Computed values

Formula  Symmetry  System  Method  Calculated maximum bandgap in the neighbourhood of the Fermi energy [eV]  Calculated electronic gap between occupied and empty levels [eV]
pyrite-type zinc diselenide  -  S replacing Se (SSe), 1 out of 16  HSE06 hybrid DFT  1.703  1.703
InAlSe2  Cm  neutral Al-on-In antisite (site 1 of 3), 36-atom cell  HSE06@PBE  1.810  1.810